polar orthorhombic (Pca21) Hf$_{0.5}$Zr$_{0.5}$O$_{2}$ with Gd on 3.12% of the cation sites and Ta on 3.12% of the cation sites, fully relaxed, one Hf$_{15}$Zr$_{15}$GdTaO$_{64}$ SQS, uniform shift-across (SA) switching path through Pbcm, O passing through the cation planes | HSE06 on r2SCAN+rVV10 geometries (remark: 4f levels left out) | calculated bandgap energy (at the transition state) 5.32 eV
rutile-phase TiO$_{2}$ with 1 substitutional Hf on the Ti sublattice per 8-formula-unit supercell, coherent (101) epilayer on SnO$_{2}$ substrate, SG P1, ideal rutile crystal axes, single domain, 0 K, const. strain | DFT-LDA (remark: the same calculation in r2SCAN+rVV10 missed its lab check; for one orientation of the dopants; the cell is polar, so this may be a frozen ferroelectric's response; r2SCAN+rVV10 missed a lab check of how strain shifts anatase's soft mode; undoped rutile TiO2 comes out much too soft) | out-of-plane induced polarization at 1 MV/cm (softer sense) 11.62 μC/cm² | out-of-plane W$_{st}$ at 1 MV/cm (softer field polarity) 5.79 J/cm³
CH$_{3}$NH$_{2}$* dissociation to CH$_{2}$NH$_{2}$* + H* over ε-TaN(10$\bar{1}$1) with N termination | optB88-vdW//rev-vdW-DF2 (remark: not checked against measurements) | energy of reaction with all species adsorbed separately -0.68 eV
a-InGaZnO$_{4}$ model prepared by cooling at 3 K/ps, Zn atom (bonded to 4 O; 3.80 Å from the defect) at an O vacancy (charge +2; the missing O was bonded to 2 In, 1 Ga and 1 Zn; nearest metals In at 2.4 Å, In at 2.5 Å, Zn at 2.5 Å, Ga at 2.9 Å and Ga at 3.4 Å) | r2SCAN meta-GGA (remark: such values missed their lab check; a learned potential made the glass) | C_Q (e²qQ/h) of ⁶⁷Zn 19.5 MHz | EFG tensor asymmetry 0.02